DFT results

- AgMgGaTe3 in C222_1, No. 20: r2SCAN+rVV10 ΔH_f -0.53 eV atom⁻¹
- Mn8Co in I4/mmm: r²SCAN D_calc 6.56 g/cc, formation energy ΔE_cp relative to the most competing phases 8 meV atom⁻¹, cohesive energy (E_coh) 3.46 eV atom⁻¹, total density of states (TDOS) at E_F 0.52 per eV per atom
- EuIn2(20-23) in P6_3/mmc, No. 194: r²SCAN surface energy 0.85 J/m2
- Nb2B3(010) in Cmcm, No. 63: r²SCAN work function Φ 4.02 eV
- Au3Pb2 in Fdd2, (010) surface: r2SCAN+rVV10 (remark: perhaps lowered by a distortion) surface energy 0.79 J/m2
- Ag2CdGeS4 in Pna21, P on S's site: r2SCAN, against HSE06's band edges donor energy level below the bottom of the conduction band 1.74 eV, deepest defect level measured from the nearest band edge 0.97 eV, acceptor transition level of the dopant relative to the valence-band maximum 1.04 eV
- PbPr2I2 in R-3m, No. 166: r2SCAN+rVV10 ΔH_f -1.31 eV atom⁻¹
- Ga3AsSe3 in Cm, No. 8: HSE06 computed VBM–CBM gap 1.31 eV; vs lab value: Ga2.25As0.75Se2.25 (alloy, sphalerite, F-43m): band gap = 1.7 eV (conductivity and Hall vs temperature)
- Y3GaO(130) in Cmcm, No. 63: r2SCAN+rVV10 surface energy 1.24 J/m2
- double perovskite La2MgSnO6: r²SCAN V/N 13.0 Å3/atom
- Sr4ZnO5 in I4: r²SCAN D_calc 5.19 g/cc, formation energy ΔE_cp relative to the most competing phases 117 meV atom⁻¹, cohesive energy (E_coh) 4.88 eV atom⁻¹
- Zr3Ni3Sb4 in I-43d, No. 220: HSE06+D3 magnetic moment per atom 0.00 μB/atom
- Zn2Ga2O5 in R3m, No. 160: an optimally tuned hybrid (PBE-based) optimally tuned α_SR 27.2 %, spread of the Wannier function used for tuning 0.99 Å²
- GeF2 in P212121: r²SCAN ΔH_f -2.18 eV atom⁻¹; vs lab value: formation enthalpy = -157.3 kcal/mol (single crystal, 298 K, fluorine bomb calorimetry)
- Sb4TeS2 in R-3m, No. 166: r2SCAN+D4 ΔH_f -0.09 eV atom⁻¹
- AlB2-type TaB2(10-11) in P6/mmm, No. 191: r²SCAN (remark: on (10−11), with the saddle 0.05 eV below the gas) r2SCAN activation energy for H2O dissociation from the gas phase 0.00 eV
- HfNi3Ge2 in C2/m, (001) surface: r²SCAN surface energy 1.90 J/m2
- Zr6PdZn in Pm-3, No. 200: r²SCAN V/N 20.6 Å3/atom
- Y3Rh2Au3 in P-62m: r²SCAN bulk modulus B_0 110 GPa
- La4Zn3Bi8 in I-42m, (101) surface: RPBE adsorption energy of intact NH3 (RPBE) -0.67 eV
- Zn16Si16Sb31As in C2, No. 5: HSEsol D_calc 5.21 g/cc, formation energy ΔE_cp relative to the most competing phases 41 meV atom⁻¹
- CuIn3Sb2Te2 in Fmm2, No. 42: HSE06+D3 computed VBM–CBM gap 0.64 eV
- HgCd3S4 in P-43m, interstitial Ag: the study of a defect (r2SCAN+rVV10, against HSE06's band edges) E_form (mid-gap Fermi level, growth conditions favoring the defect) 0.58 eV, interstitial E_f at E_F = E_g/2 (elemental chemical potential) 0.58 eV
- 211 MAX phase Ti2AlC(10-10): r²SCAN surface energy 2.08 J/m2